DFT results

Task: estimate the r2SCAN+rVV10 result for the reaction Si-CH3 + H2O → Si-OH + CH4 of one molecule with one Si-CH3 bond in amorphous hydrogenated silicon carbonitride (a-SiCN:H) containing 39 at.% hydrogen (Si36N22C28H54 model) (at one 1.87 Å bond picked for a low transition state, with the attacked Si bonded to 2 N and 2 C, and the leaving C to 3 H and 1 Si at angles of 109°, 110° and 114° to the bond) (remark: not checked against measurements; the glass is a bond-switching model).
Answer: energy of the pre-reaction complex relative to the gas-phase molecule and the bare glass -0.59 eV